DFT results

Compound, Symmetry, System, Functional, Remark, Result
monoclinic HfO2, P21/c, "interstitial Mo, net spin 1 μB at charge +1 and 0 μB at charge 0", DD-r²SCAN, the spin is unsure; such values missed their lab check, "E_rel (q = +1, from the q = 0 geometry) 0.86 eV; S (q = +1, from the q = 0 geometry) 25; effective mode energy in charge state +1, one-dimensional +1/0 configuration coordinate 27 meV; E_rel (q = 0, from the q = +1 geometry) 0.82 eV; S (q = 0, from the q = +1 geometry) 23; effective mode energy in charge state 0, one-dimensional +1/0 configuration coordinate 27 meV"
GaN, -, "gallium-on-nitrogen antisite, net spin 1 μB at charge +3 and 2 μB at charge +2, in a metastable form at charge +2", DFT-r2SCAN, one charge is never the lowest (negative U); a lower electronic state was found; such values missed their lab check, "E_rel (q = +3, from the q = +2 geometry) 0.59 eV; E_rel (q = +2, from the q = +3 geometry) 1.48 eV"
4H-SiC, P63mc, "Mn on Si's site, on the hexagonal site of Si, net spin 4 μB at charge -1 and 5 μB at charge -2", HISS, such values missed their lab check, "E_rel (q = -1, from the q = -2 geometry) 0.35 eV; S (q = -1, from the q = -2 geometry) 4.3; effective mode energy in charge state -1, one-dimensional -1/-2 configuration coordinate 73 meV; E_rel (q = -2, from the q = -1 geometry) 0.38 eV; S (q = -2, from the q = -1 geometry) 4.5; effective mode energy in charge state -2, one-dimensional -1/-2 configuration coordinate 77 meV"
alpha-quartz SiO2, -, "interstitial oxygen, net spin 1 μB at charge +1 and 0 μB at charge 0, in a metastable form at charge +1", DFT-HSE06, from an extrapolated curve; such values missed their lab check, "E_rel (q = +1, from the q = 0 geometry) 1.61 eV; S (q = +1, from the q = 0 geometry) 39"
beta-Si3N4, -, "zinc on the silicon site, net spin 1 μB at charge +1 and 2 μB at charge 0", DFT-HSE06, the spin is unsure; a lower electronic state was found; from an extrapolated curve; such values missed their lab check, "E_rel (q = +1, from the q = 0 geometry) 2.96 eV"
InGaZnO4, "P2/m, #10", "oxygen vacancy defect, with its cations ordered, on the O site with 1 Ga + 3 In neighbours at a mean 2.15 Å, net spin 0 μB at charge +2 and 1 μB at charge +1, in a metastable form at charge +1", HISS, one charge is never the lowest (negative U); such values missed their lab check, "E_rel (q = +2, from the q = +1 geometry) 1.13 eV; S (q = +2, from the q = +1 geometry) 42; effective mode energy in charge state +2, one-dimensional +2/+1 configuration coordinate 23 meV; effective mode energy in charge state +1, one-dimensional +2/+1 configuration coordinate 21 meV; luminescence band width at 0 K for capture of a hole by the defect with charge +1 0.47 eV"
sapphire (Al2O3), -, "selenium on the oxygen site, net spin 1 μB at charge +3 and 0 μB at charge +2, in a metastable form at charge +3", DD-r²SCAN, one charge is never the lowest (negative U); such values missed their lab check, "E_rel (q = +3, from the q = +2 geometry) 1.41 eV; S (q = +3, from the q = +2 geometry) 31; effective mode energy in charge state +3, one-dimensional +3/+2 configuration coordinate 37 meV; E_rel (q = +2, from the q = +3 geometry) 1.73 eV; S (q = +2, from the q = +3 geometry) 36; effective mode energy in charge state +2, one-dimensional +3/+2 configuration coordinate 41 meV"
Si, -, "interstitial chlorine atom paired with antimony at a substitutional site, net spin 0 μB at charge +2 and 1 μB at charge +1", DFT-HSE06, one charge is never the lowest (negative U); the pair isn't bound at some charges; from an extrapolated curve; such values missed their lab check, "E_rel (q = +1, from the q = +2 geometry) 0.14 eV; S (q = +1, from the q = +2 geometry) 8.5"
AlN, -, "aluminum vacancy defect paired with yttrium on the aluminum site, net spin 3 μB at charge 0 and 2 μB at charge -1", DD-r²SCAN, the spin is unsure; such values missed their lab check, "E_rel (q = 0, from the q = -1 geometry) 0.63 eV; S (q = 0, from the q = -1 geometry) 10; effective mode energy in charge state 0, one-dimensional 0/-1 configuration coordinate 50 meV; E_rel (q = -1, from the q = 0 geometry) 0.61 eV; S (q = -1, from the q = 0 geometry) 9.9; effective mode energy in charge state -1, one-dimensional 0/-1 configuration coordinate 51 meV"